AlN (000-1) covered by Fe3Si
functional: r2SCAN with HSE06 band edges
remark: this method failed its lab check
n-SBH: 2.26 eV
p-SBH: 3.35 eV

Pm-3m MgAu(100) on I41/a AgTcO4(001)
functional: r2SCAN+rVV10
remark: this method failed a lab check: work of separation
work of interfacial separation: 2.37 J/m2

β-Al0.25In0.25Ga1.5O3/β-Ga2O3 heterojunction on β-In0.25Ga1.75O3(010)
functional: a dielectric-dependent hybrid with spin–orbit coupling
ΔEc (β-Ga2O3 relative to β-Al0.25In0.25Ga1.5O3): -0.035 eV
computed energy gap of β-Al0.25In0.25Ga1.5O3: 4.904 eV
computed energy gap of β-Ga2O3: 4.856 eV

amorphous Sc0.9Y0.1O1.5 on GaN
functional: r2SCAN with hybrid band edges
remark: a learned potential made the glass; this method failed a lab check: barrier for electrons
ΔEc (Sc0.9Y0.1O1.5 relative to GaN): 1.642 eV

CdSe (10-10) covered by Al
functional: r2SCAN with HSE06 band edges
remark: this method failed a lab check: a barrier's change between two contacts on one III–V crystal; this method failed a lab check: a barrier's change between two nitrides or other such compounds on Si or Ge
n-SBH: -0.26 eV
p-SBH: 1.68 eV
measured: Al on CdSe: Schottky barrier for electrons = 0.98 eV (evaporated film, capacitance measurements)

Rh (111) contact to monolayer MoSe2
functional: r2SCAN+rVV10 with HSE06 band edges
remark: this method failed a lab check: a barrier's change between two contacts, against spectra
n-SBH: 0.92 eV
p-SBH: 0.885 eV

Fd-3m C (100) covered by P2_12_12 Pd7Se4 (010)
functional: r2SCAN+rVV10
shortest distance across the interface: 1.94 Å

Al0.8125Ga0.1875P/GaP heterojunction on Al0.8125Ga0.1875P(001)
functional: HSE06 with spin–orbit coupling
ΔEc (GaP relative to Al0.8125Ga0.1875P): 0.423 eV
ΔEv (Al0.8125Ga0.1875P relative to GaP): -0.505 eV
computed energy gap of Al0.8125Ga0.1875P: 2.245 eV
computed energy gap of GaP: 2.163 eV

P6/mmm TaB2 (10-12) on Fm-3m MnO (100)
functional: r2SCAN+rVV10 with HSE06 band edges
remark: this method failed a lab check: a barrier's change between two metals on one substrate
n-SBH: 1.22 eV
p-SBH: 1.79 eV

potassium in molybdenum at 400 K
functional: r2SCAN meta-GGA
free energy of grain boundary segregation: -2.290 eV
strongest segregation energy: -2.645 eV
misfit volume ΔV: 6.339 Å3

Pnnm CaBr2 (110)/P-4m2 Si3Ge (112) [diamond structure (110)] interface
functional: r2SCAN+rVV10 with HSE06 band edges
ΔEv (CaBr2 relative to Si3Ge): -2.63 eV
ΔEc (CaBr2 relative to Si3Ge): 2.43 eV

AlGaAs2 channel with an amorphous Nb0.5Y0.5O1.71N0.19 dielectric
functional: r2SCAN with hybrid band edges
remark: a learned potential made the glass; this method failed its lab check
ΔEc (Nb0.5Y0.5O1.71N0.19 relative to AlGaAs2): 0.143 eV
ΔEv (AlGaAs2 relative to Nb0.5Y0.5O1.71N0.19): 2.723 eV

amorphous Ti0.6Ca0.4O1.6 on monolayer WSe2
functional: r2SCAN meta-GGA
remark: a learned potential made the glass; this method failed its lab check
insulator mass density ρ: 3.216 g/cm3
insulator ε∞: 3.808

Fm-3m Rb2Se(111) on P63/mmc MoS2(0001)
functional: r2SCAN+rVV10
work of interfacial separation: 0.28 J/m2
shortest distance across the interface: 3.55 Å
interface dipole potential step ΔV: -1.63 eV

Pb (001) deposited on LaAlO3 (10−10) (rhombohedral perovskite structure)
functional: r2SCAN+rVV10
film–substrate separation: 2.37 Å

P31c Si3N4 (10-10)/Fm-3m MgSe (100) interface
functional: r2SCAN+rVV10 with HSE06 band edges
ΔEv (Si3N4 relative to MgSe): -1.76 eV
ΔEc (Si3N4 relative to MgSe): 1.84 eV